{"compound": "fluorinated (001)-oriented m-HfO2 slab with 7.6 bridge-bonded F atoms per nm²", "system": "surface Hf atom (bonded to 4 O and 2 F, and to F of the adsorbate; 0.9 Å below the adsorbate-free surface's top heavy atom) beside intact adsorbed MoF6, surface coverage 0.95 nm⁻²", "method": "r²SCAN ΔSCF on r²SCAN+rVV10 geometries", "remark": "its lab check passed, but had no case like this; one of several forms of this termination; the surface is metastable, as it has a lower form; partly dissociated, with a bond stretched by over 18%; its calibration, in a metal, may not carry over; at best metastable, as a reacted form is lower; less sure for a transition metal in a compound", "binding energy Eb of the hafnium 4f7/2 level with respect to the vacuum level of the surface without adsorbates (calibrated to one measured line) [eV]": 22.84}